Computed values

r²SCAN+rVV10 predicts that TaSi2C3 in Cmc21 has a ΔHf of -0.07 eV/atom. WC gives a (0001) slab of Zn6AgAu8 (slab thickness of about 11 Å, surface indexed in the ordered cell) (remark: doubtful: the k-mesh, or the interpolation on it, may be too coarse) a vacuum work function of 4.43 eV. PBEsol gives Cd substituting for Au in AuCr4GaS8 in F-43m (1 in 4) (remark: not the ground state) a lattice parameter a of 9.967 Å, an average of the 4 shortest interatomic distances from the doping site of 2.440 Å and a change in average atomic volume of 0.545 %. PBEsol predicts that the (11-20) surface of Al5PAsSb3 in R3m (4.2 Å thick layer) has a theoretical smallest valence-to-conduction band gap at the same k-point of 1.753 eV. PBEsol+DMFT gives silver at the palladium position (Ag_Pd) (12-fold site) in ZnPd5Se in P4/mmm (1 out of 20) a long-time d-shell moment in the paramagnet (maximum over sites) of 0.019 Bohr magnetons and a maximum short-time (τ = 0) d-shell moment of 0.670 Bohr magnetons. r²SCAN+D3(BJ) predicts that iron at the vanadium position (Fe_V) (next to 6 Se) in V2Mo2S3Se5 in P3m1 (1 out of 6) (remark: doubtful) has a lattice parameter a of 3.250 Å, a c-axis length of 25.13 Å, an average of the 6 shortest interatomic distances from the doping site of 2.413 Å and a change in average atomic volume of -0.824 %. PET-OMat-S (machine-learned potential) predicts that GaNi3C in R-3m has a V/N of 10.7 Å³ per atom. LDA gives RhMnP in P31m a density of states within about 0.4 eV of the Fermi energy of 0.653 states/eV per atom, a degree of spin polarisation around EF of -27.93 % and a highest spin moment of any atom of 2.895 Bohr magnetons. HSE06 gives ZrSeS in Imma a ΔHf of -1.64 eV/atom. HISS gives the (11-20) surface of NiInO3 in R3c (5.2 Å thick layer) a net spin moment of 0.20 μB per atom. HSE06 predicts that NiTa3 in Pm-3n has a theoretical band gap of 0.00 eV. OFR2 gives F substituting for O (4-fold site) in LiO2 in P21/c (1 in 32) (remark: doubtful) a net magnetic moment of the simulation cell (spin only) of 3.034 Bohr magnetons. HSE06 gives aluminum at the silicon position (Al_Si) (next to 3 Mo, 5 Si and 2 W) in MoW3Ge2Si6 in C2/m (1 out of 18) a density of states within about 0.4 eV of the Fermi energy of 0.135 states/eV per atom. PBEsol predicts that a neutral silicon antisite on the germanium site (Si_Ge) in GeSi11 in R3 (48-atom supercell) has a theoretical maximum gap around the Fermi energy of 0.286 eV and a theoretical ε(lowest unoccupied) − ε(highest occupied) of 0.286 eV. HISS gives a (0001) slab of Ni2Fe7 (roughly 7 Å in thickness, a {111} face of the cubic parent, outermost iron substituted with cobalt) a density of states within about 0.2 eV of the Fermi energy of 0.248 states/eV per atom, a degree of spin polarisation around EF of -8.09 % and a highest spin moment of any atom of 3.414 Bohr magnetons. HSE06 predicts that the (100) surface of CoPtCu in I4mm (5.3 Å film) (remark: doubtful: it includes the strain energy of another functional's geometry) has a surface energy σ of 1.74 J/m2. SevenNet-0 (machine-learned potential) predicts that the (100) surface of HfNi2Ge2 in I4/mmm (3.8 Å thick layer) has a surface energy σ of 1.24 J/m2. HSE03 predicts that the (100) surface of CuLuAs2 in P4/nmm (9.5 Å thick layer) has a density of states within about 0.2 eV of the Fermi energy of 0.285 states/eV per atom. r²SCAN predicts that the (010) surface of Y5ZrSb6 in C2/m (19.3 Å film) has a density of states within about 0.2 eV of the Fermi energy of 0.261 states/eV per atom. MACE-MPA-0 (machine-learned potential) predicts that In2Sn7 in P-31m has a ΔHf of 0.03 eV/atom. LDA predicts that the (100) surface of SnV5 in Cmmm (6.5 Å thick layer) (remark: doubtful: it includes the strain energy of another functional's geometry) has a surface energy σ of 2.51 J/m2. r²SCAN gives palladium at the ruthenium position (Pd_Ru) in Rh2RuZr3 in P4/mmm (1 out of 4) a lattice parameter a of 3.267 Å, a c-axis length of 9.921 Å, an average of the 8 shortest interatomic distances from the doping site of 2.846 Å and a change in average atomic volume of 0.654 %. r²SCAN predicts that the (11-20) surface of InCuAgAu in P3m1 (7.5 Å thick layer) has a vacuum work function of 4.35 eV. r²SCAN+D3(BJ) gives Ag substituting for Sn in D019 Ti3Sn in P63/mmc (25% Ag) (remark: doubtful: the average over energy may be far from the value at the Fermi level itself, and can even change the other way) a density of states within about 0.4 eV of the Fermi energy of 1.058 states/eV per atom. PBEsol gives chlorine at the oxygen position (Cl_O) in fluorite uranium dioxide (1 out of 16) (remark: doubtful) a substitution energy of 5.61 eV. r²SCAN predicts that the (10-10) surface of MnSe in P63mc (7.2 Å film) (remark: not the ground state) has an ionization potential (IP) of 4.79 eV. HSE06 predicts that Y12SiGeTe6Se4 in C2/m has a density of states within about 0.4 eV of the Fermi energy of 0.338 states/eV per atom and an Y6SiTe3Se2–Y6GeTe3Se2 mixing energy (C2/m endmembers as reference) of -0.172 meV/atom. r²SCAN gives silver at the platinum position (Ag_Pt) in Al2PtIrMg4 in P-6m2 (1 out of 4) (remark: doubtful) a substitution energy of 2.42 eV. HSE06 gives Pb substituting for Sn in Sr5Pd2Sn in Fmmm (1 in 4) a density of states within about 0.4 eV of the Fermi energy of 0.488 states/eV per atom. LDA predicts that hafnium at the tantalum position (Hf_Ta) (site 2 of 3) in W3NbTa2 in C2/m (1 out of 12) has a density of states within about 0.4 eV of the Fermi energy of 0.765 states/eV per atom. HSE06 predicts that the (001) surface of W2Ca2N5 in C2/m (17.1 Å thick layer) has a density of states within about 0.2 eV of the Fermi energy of 0.192 states/eV per atom. r²SCAN predicts that Al2Ga2InP5 in Cm has a lattice parameter a of 13.00 Å, a unit-cell parameter b of 3.921 Å and a c-axis length of 9.622 Å.